r2SCAN ΔSCF on r2SCAN+rVV10 geometries predicts that a C atom (bonded to 3 H and C) of intact adsorbed GaEt3 on clean C54-TiSi2(001) (0.64 nm⁻² coverage) (remark: its lab check passed, but had no case like this; the thin slab distorts; the surface is metastable, as it has a lower form; at best metastable, as a reacted form is lower) has a core-level C 1s binding energy (from the Fermi level, calibrated to one measured line) of 285.05 eV.
transition-state theory on rev-vdW-DF2//r2SCAN+rVV10 gives the reaction MoF6 → MoF5* + F* (dissociative adsorption) on bare TiN(100) (1.16 nm² cell) (remark: r2SCAN+rVV10 missed its lab check on barriers; a higher saddle may lie on the way; a structure isn't fully relaxed; its electronic state is in doubt; the path was followed in a higher electronic state) a log10 of the rate constant of crossing the barrier in s⁻¹ (from the adsorbed state, 100 °C) of 7.1, a log10 of the rate constant of crossing the barrier in s⁻¹ (from the adsorbed state, 200 °C) of 8.1, a log10 of the rate constant of crossing the barrier in s⁻¹ (from the adsorbed state, 300 °C) of 8.8 and a log10 of the rate constant of crossing the barrier in s⁻¹ (from the adsorbed state, 400 °C) of 9.3.
HSE06 gives the tungsten interstitial in sapphire (Al2O3) (remark: a lower state may be missing; this method missed its lab check) a highest stable charge of 6 e and a lowest stable charge of -2 e.
harmonic transition-state theory on optB88-vdW//rev-vdW-DF2 gives the reaction acac* + H2O* → Hacac* + OH* on Ru(0001) (Hacac: acetylacetone (enol), acac: acetylacetonate) (remark: the same calculation in rev-vdW-DF2 missed its lab check on barriers) a log10 of the forward rate constant in s⁻¹ (200 °C, per site at unit coverages) of 11.0, a log10 of the forward rate constant in s⁻¹ (300 °C, per site at unit coverages) of 11.1, a log10 of the forward rate constant in s⁻¹ (400 °C, per site at unit coverages) of 11.2 and a log10 of the backward rate constant in s⁻¹ (300 °C, per site at unit coverages) of 12.7.
PBEsol predicts that perovskite CaTiO3:Hf (7 Hf_Ti per 8 f.u.) (single SQS cell, stress σ = 0, SG P-1, pseudocubic setting with a ≤ b ≤ c) (remark: not checked against measurements) has a lattice constant a of 3.949 Å, a lattice constant b of 3.957 Å, a lattice constant c of 3.959 Å, a volume per formula unit of 61.83 Å³, a mean bond angle at the anions that join octahedra of 146.6 degrees and a largest deviation of a cell angle from 90° of 1.9 degrees.
r2SCAN+rVV10 predicts that NH3 adsorbed on the hydroxylated bixbyite In2O3 (111) surface (3.4 bridging OH nm⁻²) (associative (non-dissociative) adsorption at 0.56 nm⁻²) has a shortest bond from adsorbate N to surface In of 2.29 Å, a shortest hydrogen bond (N-H···O, from the adsorbate's H to the acceptor) of 1.81 Å and a largest change in N-H bond length on adsorption of 0.021 Å.
ωB97M-V//ωB97X-D3(BJ) predicts that the unimolecular decomposition of NH2I(g) to NH2(g) and I(g) (remark: not checked against measurements) has a bond dissociation energy at 0 K of 1.76 eV.
rev-vdW-DF2 predicts that the dissociation of adsorbed HCOOH into adsorbed HCOO and H on Rh(111) with 1.9 preadsorbed Cp ligands per nm² (periodic surface cell of 1.57 square nanometres) (remark: this method missed its lab check on clean surfaces' barriers; the clean surface's cell may differ in width) has an energy of the transition state less that on the clean surface, both relative to the gas of -0.12 eV.
RPBE ΔSCF on r2SCAN+rVV10 geometries predicts that a C atom (bonded to 3 H and C) of intact adsorbed EtI on Mo(110), with half a layer of O in threefold hollows (2×1) (coverage 0.89 per nm²) (remark: not checked against measurements) has a core-level C 1s binding-energy shift (relative to C bonded to 3 H and C in gaseous EtI, after adding the adsorbate-free surface's work function) of -1.07 eV.
RPBE//rev-vdW-DF2 predicts that the reaction Co(EtCp)2(g) + 2 SiH2I2(g) → CoSi2(s) + 2 cyclo[C(CHCH3)CHCHCHCH](g) + H2(g) + 4 HI(g) (remark: this method missed its lab check, putting depositions too far uphill) has an electronic reaction energy of 2.70 eV, a reaction free energy with each gas at 1 bar (200 °C) of -0.28 eV, a reaction free energy with each gas at 1 bar (300 °C) of -0.80 eV and a reaction free energy with each gas at 1 bar (400 °C) of -1.33 eV.
rev-vdW-DF2//r2SCAN+rVV10 predicts that the reaction HCl(g) → HCl(surface, split or whole) on (10-10)-oriented β-Si3N4 with HCl adsorbed on its bare surface to an areal density of 4.5 nm⁻² (in-plane supercell area: 1.32 nm2) (remark: not checked against measurements; a rebuilt layer, which a real surface needn't reach) has a mean reaction energy (from zero up to this coverage) of -3.60 eV and a mean reaction energy (from 3.0 per nm² up to this coverage) of -2.79 eV.
ωB97M-V//ωB97X-D3(BJ) predicts that the gas-phase reaction HCl + cyclo[OSiH2OSiH2] → HOSiH2OSiH2Cl (second reactant: a molecular model of a siloxane ring of two Si; surface modeled: silica) has a Eckart tunneling factor at the highest transition state (100 °C) of 1.3, a Eckart tunneling factor at the highest transition state (200 °C) of 1.2, a Eckart tunneling factor at the highest transition state (300 °C) of 1.1 and a Eckart tunneling factor at the highest transition state (400 °C) of 1.1.
ωB97M(2)//PBE0-D3(BJ) predicts that the gas-phase reaction Rh(MeCp)(C2H4)2 + NH3 → Rh(NH2)(C2H4)2 + MeCpH (remark: not checked against measurements; the saddle lies below the separated products; the barrier from the reactants' complex may be much higher) has an activation enthalpy at 298 K (one step, from separated reactants) of 175.5 kJ/mol.
HSE06 on r2SCAN geometries gives an O atom (bonded to 2 In and 2 Zn; 3.24 Å from the defect) at an O vacancy holding one H (charge +1; as H on metal; the missing O was bonded to 3 In and 1 Zn; nearest metals In at 2.1 Å, In at 2.3 Å, Zn at 2.4 Å, In at 2.7 Å and Zn at 3.1 Å) in amorphous multicomponent oxide with In, Ga and Zn cations in a mole ratio of 4:2:3 (remark: such values missed their lab check; a learned potential made the glass) a quadrupole coupling C_Q of ¹⁷O of 2.56 MHz.
PBEsol + transition-state theory with r2SCAN vibrations predicts that the Ni-Al compound Ni5Al3 (space group No. 65) (no deviation from stoichiometry, axial ratio b/a greater than 1) (remark: the same calculation in r2SCAN missed its lab check on diffusion in compounds; a lower path may exist) has a Arrhenius activation energy at 300 °C of the net-transport (not tracer) diffusivity of Al (along a) of 3.65 eV, a log10 of the net-transport (not tracer) diffusivity of Al in cm²/s at 100 °C (along a) of -49.7, a log10 of the net-transport (not tracer) diffusivity of Al in cm²/s at 300 °C (along a) of -32.5 and a log10 of the net-transport (not tracer) diffusivity of Al in cm²/s at 400 °C (along a) of -27.7.
transition-state theory on rev-vdW-DF2 with r2SCAN+rVV10's prefactor gives a single Si adatom on bare AlN(10-10) (remark: the same calculation in r2SCAN+rVV10 missed its lab check on barriers; only a scale, as the barrier is under 3 kT) a rate per path of hopping in the easiest direction (25 °C) of 2.1e+11 s⁻¹, a rate per path of hopping in the easiest direction (100 °C) of 3.8e+11 s⁻¹, a rate per path of hopping in the easiest direction (250 °C) of 7.6e+11 s⁻¹ and a rate per path of hopping in the easiest direction (400 °C) of 1.1e+12 s⁻¹.
LAK on r2SCAN geometries predicts that an O atom (neighbours Ga at 1.83 Å (which has 3 O), Ga at 1.86 Å (4 O), Zn at 2.18 Å (4 O); 2.8 Å from the defect) at an O vacancy (charge +1; the missing O was bonded to 1 Ga and 2 Zn; nearest metals Zn at 1.7 Å, Ga at 1.9 Å, Zn at 2.1 Å, Ga at 3.1 Å and Ga at 3.4 Å) in amorphous Ga-Zn oxide (Ga:Zn = 1:1) (remark: a learned potential made the glass; this form is never the stable one in HSE06) has a net s spin on the atom (in its PAW sphere) of 0.005 electrons and a net p spin on the atom (in its PAW sphere) of 0.080 electrons.
PBE0-D3(BJ)//ωB97X-D3(BJ) gives the dissociation of gaseous CaF into Ca and F atoms (remark: not checked against measurements) a bond dissociation energy at 0 K of 5.52 eV.
r2SCAN predicts that a zinc atom occupying a silicon lattice site in beta-SiC (lowest-energy configuration for each charge state) (remark: not checked against measurements) has a transition level above valence band (-1/-2) of 1.06 eV, a pressure coefficient of the transition level's height above the valence band (-1/-2) of 3 meV/GPa and a pressure coefficient of the transition level's depth below the conduction band (-1/-2) of -6 meV/GPa.
PBEsol on r2SCAN geometries gives a cobalt atom occupying a titanium lattice site in titanium boride TiB2 (space group No. 191) (remark: not checked against measurements; may not be converged with the cell's size) a solution energy (against bulk Co and bulk Ti) of 4.44 eV.
r2SCAN gives Cl at the coincidence interface of Rh(111) with TiN(001) (substituting on the most compressed Rh site, one solute atom per 1.00 nm², matched at 16:11 surface cells, rotated by 4.3°, TiN strained by 2.4% and -0.8%) (remark: not checked against measurements; an idealized interface, with no sites tried inside the TiN) a segregation energy from a substitutional site in bulk Rh (negative if bound) of -0.41 eV.
r2SCAN+rVV10//rev-vdW-DF2 gives SiIN(C(CH3)(NCH(CH3)2))(CH(CH3)2) adsorbed on the (100) surface of CoSi terminated by both Co and Si (remark: the same calculation in rev-vdW-DF2 missed its lab check; the slab's lower magnetic state isn't used) a formation energy (against CH4(g), NH3(g), SiH4(g), HI(g) and H2(g)) of 3.76 eV.
HSE06+rVV10 on r2SCAN+rVV10 geometries predicts that one Cu atom on free-standing graphene with a four-atom hole (one C and its three neighbours) (remark: the same calculation in r2SCAN+rVV10 missed its lab check) has a binding energy (at its deepest site, against the free atom, positive if bound) of 2.20 eV and an energy relative to an adatom on the pristine sheet (at its deepest site) of -1.95 eV.
LC-ωPBE-D3(BJ)/SMD//B3LYP-D4 gives the solution-phase reaction H2O + Si(OH)(GeH3)3 → Si(OH)2(GeH3)2 + GeH4 (solvent: water) (pure water as a continuum only, non-dissociated solutes at 1 mol/L) (remark: checked against only a few measurements) a Gibbs energy of reaction at 25 °C of -76.7 kJ/mol.
r2SCAN+rVV10 predicts that the band of the antisymmetric deformation of CH3 bonded to N (mixed with the antisymmetric deformation of CH3 bonded to C; 5 modes per cell) at the reacting site before the step O-H* + O-Hf(NEtMe)3* → (O)2Hf(NEtMe)2* + HNEtMe (earlier: Hf(NEtMe)4 binds at O-H and loses NEtMe as HNEtMe) on a-SiO2 (4.1 OH/nm²) (slab model with a cell area of 1.5 nm²) (remark: such values missed their lab check in r2SCAN+rVV10; one small patch, and a learned potential made the glass) has a harmonic wavenumber of the band's lowest mode of 1472 cm-1 and a harmonic wavenumber of the band's highest mode of 1509 cm-1.
r2SCAN with spin–orbit coupling + Boltzmann transport with a constant relaxation time gives the Sr-Hg compound SrHg2 (space group No. 74) (r2SCAN-optimized geometry with lattice parameters a < b < c) (remark: the same calculation in r2SCAN missed its lab check on Hall coefficients for a constant mean free path; a component's sign depends on the scattering that is assumed) an ordinary weak-field Hall coefficient at 295 K (negative if electron-like) (field along a) of 2.92 ×10⁻¹⁰ m³/C, an ordinary weak-field Hall coefficient at 295 K (negative if electron-like) (field along b) of 21.3 ×10⁻¹⁰ m³/C, an ordinary weak-field Hall coefficient at 295 K (negative if electron-like) (field along c) of 1.62 ×10⁻¹⁰ m³/C and an ordinary weak-field Hall coefficient at 295 K (negative if electron-like) (averaged over directions) of 8.62 ×10⁻¹⁰ m³/C.
PBEsol on rescaled r2SCAN geometries predicts that a free-standing 1.05 nm thick (110) film of Ru-Al compound RuAl (space group No. 221) (thickness: 5 atomic layers, adsorbate: H (ordered, top side only), coverage: 7.9 atoms/nm²) (remark: this method missed its lab check on elements' work functions) has a work function (mean of the top and bottom faces) of 4.92 eV.
r2SCAN ΔSCF on r2SCAN+rVV10 geometries predicts that a surface Hf atom (bonded to 6 O, and to O of the adsorbate; 1.9 Å below the adsorbate-free surface's top heavy atom; one of 2 alike) beside intact adsorbed CoCp(CO)2 on hydroxylated (-111) surface of monoclinic HfO2 with 2.3 terminal and 2.3 bridging OH groups per nm² (0.76 nm⁻² coverage) (remark: its lab check passed, but had no case like this; its calibration, in a metal, may not carry over; a bond of the surface opens; less sure, as electrons probably drifted into a level that the hole pulls down; less sure for a transition metal in a compound) has a core-level Hf 4f7/2 binding energy (from the vacuum level of the adsorbate-free surface, calibrated to one measured line) of 21.47 eV.
ωB97M-V/SMD//B3LYP-D4 predicts that the third intermediate in the aqueous cleavage of the Si-Si bond of SiH3-SiH3 (a cluster model of silicon) by HF2⁻ (3 further explicit waters, etchant at 1 mol/L, associative path; at this point: with the bond broken and a new group on the center) has an intrinsic atomic orbital charge on the central Si of 1.10 e and an intrinsic atomic orbital charge on the leaving Si of -0.27 e.
LAK on r2SCAN geometries gives an In atom (neighbours O at 2.11, 2.19, 2.24, 2.26 and 2.27 Å; H at 1.86 Å; nearest metal In at 3.26 Å; 1.86 Å from the defect) at interstitial H (charge -1; as H on metal; nearest metals In at 1.9 Å, In at 2.0 Å, Zn at 3.1 Å, Zn at 3.3 Å and Zn at 3.5 Å) in amorphous multicomponent oxide with In, Ga and Zn cations in a mole ratio of 2:1:2 (remark: such values missed their lab check, which had only other elements; a learned potential made the glass; usually not the lowest form at this charge; includes a lasting rearrangement of the glass; the sign means little, as η is near 1) a quadrupole coupling C_Q of ¹¹⁵In of 118 MHz and a field-gradient asymmetry η of 0.90.
r2SCAN + defect scattering theory gives the niobium silicide NbSi2 (space group No. 180) (remark: not checked against measurements; this defect holds the excess only above a site fraction of about 3e-14 at 400 °C) a residual resistivity per at.% of excess Nb (dilute limit, with Nb on Si's site as the compensating defect) of 56.9 μΩ cm.
rev-vdW-DF2 gives solid Zn(acac)2(py) (molecular crystal, space group P21/c, 4 formula units per primitive cell) a mean Zn-O bond length of 2.046 Å, a mean Zn-N bond length of 2.052 Å, a shortest intermolecular O-H contact of 2.26 Å, a shortest intermolecular C-H contact of 2.79 Å, a shortest intermolecular N-H contact of 2.69 Å and a shortest intermolecular Zn-C contact of 3.88 Å.